{"compound": "amorphous SiO2 surface with 4.1 OH nm⁻²", "system": "etch step (*O)3SiF + H2O(g) → (*O)2SiF(OH) + *OH (H2O breaking the Si-O back bond), site with one Si atom initially bonded to one F (1.58 Å) and three O (1.60, 1.61, 1.64 Å), 1.45 nm² surface cell", "method": "transition-state theory on RPBE//r²SCAN+rVV10", "remark": "r2SCAN+rVV10 missed its lab check on barriers; a higher saddle may lie on the way; one patch of a glass that a learned potential made; one site of one small amorphous model; the reference surface relaxed to a lower form; the surface is metastable, as it has a lower form", "log10(rate/s⁻¹) per free site, from the gas at 1 Torr and 25 °C": -13.8, "log10(rate/s⁻¹) per free site, from the gas at 1 Torr and 250 °C": -7.3, "log10(rate/s⁻¹) per free site, from the gas at 1 Torr and 600 °C": -3.8, "log10 of the rate constant (s⁻¹) from the adsorbed state at 25 °C": -6.6, "log10 of the rate constant (s⁻¹) from the adsorbed state at 250 °C": 1.3}
{"compound": "Cl-passivated Si(001)-(2×1)", "system": "reaction H(g) + Cl* → HCl(g) (abstraction by a radical) at a surface Si atom, 2.36 nm² surface cell", "method": "transition-state theory on HSE06-D3(BJ)//r²SCAN+rVV10 with a ωB97M-V cluster correction", "remark": "r2SCAN+rVV10 missed its lab check on barriers", "log10(rate/s⁻¹) per free site from the gas at 1 Torr, 400 °C": 1.9, "log10(rate/s⁻¹) per free site from the gas at 1 Torr, 600 °C": 2.9, "log10(rate/s⁻¹) per free site from the gas at 1 Torr, 800 °C": 3.5, "log10(rate/s⁻¹) per free site from the gas at 1 Torr, 1000 °C": 3.9}
{"compound": "Ge(111), with one H on each top Ge atom", "system": "etch step (*Ge)3GeH + HCl(g) → (*Ge)2GeHCl + *GeH (HCl breaking the Ge-Ge back bond), 1.25 nm² cell", "method": "transition-state theory on HSE06-D3(BJ)//r²SCAN+rVV10", "remark": "r2SCAN+rVV10 missed its lab check on barriers", "log10(r/s⁻¹) for barrier crossing per vacant site from the gas at 1 Torr and 25 °C": -25.5, "log10(r/s⁻¹) for barrier crossing per vacant site from the gas at 1 Torr and 250 °C": -13.2, "log10(r/s⁻¹) for barrier crossing per vacant site from the gas at 1 Torr and 600 °C": -6.5, "log10 of the rate constant in s⁻¹ for reaction from the adsorbed state at 25 °C": -19.6, "log10 of the rate constant in s⁻¹ for reaction from the adsorbed state at 250 °C": -6.2}
{"compound": "clean Ge(001)-(2×1) with a top layer of Si", "system": "reaction SiHCl3(g) → SiHCl2* + Cl* (dissociative adsorption; the two halves go to facing atoms of two dimer rows) at whichever two nearby dimer atoms give the lowest path (bare Si and bare Si), 2.56 nm² surface cell", "method": "transition-state theory on RPBE//r²SCAN+rVV10", "remark": "r2SCAN+rVV10 missed its lab check on barriers; a barrierless path may exist", "log10(rate/s⁻¹) per free site from the gas at 1 Torr, 300 °C": -6.1, "log10(rate/s⁻¹) per free site from the gas at 1 Torr, 400 °C": -5.0, "log10(rate/s⁻¹) per free site from the gas at 1 Torr, 500 °C": -4.2}